| crystal | method | remark | result |
|---|---|---|---|
| amorphous Sn64In26Zn10 oxide | r²SCAN | a learned potential made the glass | static dielectric constant 15.4 |
| a-GeSiTe (atomic ratio Ge:Si:Te = 33:34:33) | r²SCAN with HSE06's shift | a learned potential made the glass; this method failed a lab check: Tauc gap, between like materials | theoretical Tauc gap 0.655 eV |
| a-Ta–Si–O (16.8 at.% Ta, 13.7 at.% Si and 69.5 at.% O) | r²SCAN | a learned potential made the glass | static dielectric constant 9.31 |
| a-Si–B–Al–O–N (25.4 at.% Si, 11.3 at.% B, 3.6 at.% Al, 32.2 at.% O and 27.4 at.% N) | r²SCAN | a learned potential made the glass | static dielectric constant 5.98 |